Simulation summary

Q: What does ωB97M-V/SMD//B3LYP-D4 give for the aqueous cleavage of the Si-N bond of SiF3-NHSi(NH2)3 (a cluster model of silicon nitride) by water (helped by H3PO4) (3 further explicit waters, etchant at 1 mol/L, associative path) (remark: this method missed its lab check; the change with temperature is unreliable; ωB97M-V's Si-N barriers are far below those from measured etch rates)?
A: The Gibbs energy barrier at 80 °C (largest rise from the reactants or any minimum reached first) is 22.1 kJ/mol, the log10 of the Eyring rate per bond in s⁻¹ (80 °C, 1 mol/L of etchant) is 9.6, the Gibbs energy barrier at 160 °C (largest rise from the reactants or any minimum reached first) is 38.3 kJ/mol and the log10 of the Eyring rate per bond in s⁻¹ (160 °C, 1 mol/L of etchant) is 8.3.

Task: estimate the rev-vdW-DF2//r²SCAN+rVV10 result for the removal of one surface atom as LaBr3(g) on initially clean hexagonal La2O3(0001) slab in which 5.8 O nm⁻² have each been replaced by 2 Br (surface unit cell of 1.20 nm²) (remark: not checked against measurements; a rebuilt layer, which a real surface needn't reach; an upper bound).
Answer: removal energy (at the easiest site found, with any ligands taken from the surface) 5.41 eV